transition-state theory on HSE06-D3(BJ)//r2SCAN+rVV10 predicts that dichlorobis(cyclopentadienyl)hafnium adsorbed on a full inhibitor layer of bis(dimethylamino)dimethylsilane (bound by SiMe2(NMe2)2 + H* → SiC4H12N* + C2H7N; 2.1 per nm²), less one molecule per cell, on amorphous SiO2 surface bearing 4.1 OH groups per nm² (at a gas pressure of 10 Pa, in a 1.45 nm² simulation cell) (remark: not checked against measurements; one patch of a glass that a learned potential made; the reference layer relaxed to a lower form; the slab has a lower form; with estimated vibrations) has a log10(equilibrium coverage) of the molecularly adsorbed species at 250 °C, as a fraction of sites and with reactions neglected of -5.1. transition-state theory on ωB97M-V//r2SCAN+rVV10 gives HfCl4 adsorbed on β-Si3N4(0001) with 6.0 × 10¹⁴ cm⁻² OH and 6.0 × 10¹⁴ cm⁻² NH (at a gas pressure of 10 Pa, in a 1.50 nm² simulation cell) (remark: not checked against measurements; includes a surface proton's move; the slab has a lower form) a log10(equilibrium coverage) of the molecularly adsorbed species at 250 °C, as a fraction of sites and with reactions neglected of 0.0. transition-state theory on rev-vdW-DF2//r2SCAN+rVV10 predicts that Si2Cl6 adsorbed on a full inhibitor layer of butanethiol (bound by BuSH → C4H9* + S* + ½ H2; 2.7 per nm²), less one molecule per cell, on bare W(110) (1.48 nm² cell, gas at 10 Pa) (remark: not checked against measurements; with estimated vibrations) has a log10(equilibrium coverage) of the molecularly adsorbed species at 400 °C, as a fraction of sites and with reactions neglected of -10.3. transition-state theory on rev-vdW-DF2//r2SCAN+rVV10 predicts that bis(ethylcyclopentadienyl)ruthenium adsorbed on a full inhibitor layer of pyridine (bound by pyridine → pyridine*; 2.5 per nm²), less one molecule per cell, on bare Ru(0001) (1.57 nm² cell, gas at 10 Pa) (remark: not checked against measurements; with estimated vibrations) has a log10(equilibrium coverage) of the molecularly adsorbed species at 250 °C, as a fraction of sites and with reactions neglected of -5.0. transition-state theory on rev-vdW-DF2//r2SCAN+rVV10 predicts that MoO2Br2 adsorbed on clean molybdenum (110) surface (at a gas pressure of 10 Pa, in a 1.12 nm² simulation cell) (remark: this method missed its lab check on desorption; the adsorbed molecule has a nearly broken bond) has a log10(equilibrium coverage) of the molecularly adsorbed species at 250 °C, as a fraction of sites and with reactions neglected of 0.0. transition-state theory on optB88-vdW//r2SCAN+rVV10 gives MoF6 adsorbed on unpassivated a-Al2O3 slab without adsorbates (at a gas pressure of 10 Pa, in a 1.11 nm² simulation cell) (remark: not checked against measurements; one patch of a glass that a learned potential made; the adsorbed molecule has a nearly broken bond) a log10(equilibrium coverage) of the molecularly adsorbed species at 250 °C, as a fraction of sites and with reactions neglected of 0.0.